8H-silicon carbide by r²SCAN -> crystallographic density Dx 3.22 g/cm^3, signed distance to the hull of all other phases (positive above) -297 meV atom⁻¹, E_coh 6.44 eV/atom [measured: SiC (phase not stated): cohesive energy 1230 kJ/mol (enthalpy of atomization); SiC (α, P63mc): density 3.2 g/cm³ (ceramic, sintered)]
vanadium pentoxide (space group No. 84) by r²SCAN+D4 -> surface energy weighted by Wulff facet area fractions 0.34 J/m2, dominant facet family's share of the equilibrium crystal shape (ECS) area 72 %, flatness of the equilibrium crystal habit 1, equilibrium crystal shape (ECS) elongation 2.41, Wulff shape sphericity Ψ 0.80, formation energy at a particle size of 5 nm -2.409 eV/atom
Mn2WSi (space group Fm-3m) by r²SCAN+rVV10 -> crystallographic density Dx 11.32 g/cm^3, signed distance to the hull of all other phases (positive above) 112 meV atom⁻¹, E_coh 5.20 eV/atom, total DOS at the Fermi energy 0.25 per eV per atom
B6TaTi2 (space group No. 166) by r²SCAN -> cell volume per atom 8.7 Å³/atom
N4Ta2Zr (space group No. 63), (1 3 0)-oriented surface by r²SCAN -> work function φ 2.86 eV
Zn2H2O (space group I-4m2), neutral Zn vacancy by r²SCAN -> vacancy-induced change in total magnetic moment 0.00 μB
spinel cadmium thioaluminate by r²SCAN+rVV10 -> hydrogenic donor binding energy 65.1 meV, effective Bohr radius of a hydrogenic donor 10.6 Å, static relative permittivity εr screening a point charge 10.5
GeO6Sr2Ti (space group No. 225) by HSEsol -> net magnetization 0.00 μ_B/atom
L12 GaNi3, (1 1 0)-oriented surface by r²SCAN -> specific surface energy 2.16 J/m2
AlInRhZr7 (space group No. 123), neutral In vacancy by r²SCAN -> vacancy-induced change in total magnetic moment 0.00 μB
CuLiNi2O8V2 (space group No. 12) by r²SCAN+rVV10 -> ΔHf -1.99 eV/atom
Os10Sc5Ta3Zr2 (space group No. 12) by r²SCAN -> crystallographic density Dx 14.42 g/cm^3, signed distance to the hull of all other phases (positive above) -3 meV atom⁻¹, E_coh 7.43 eV/atom, total DOS at the Fermi energy 0.21 per eV per atom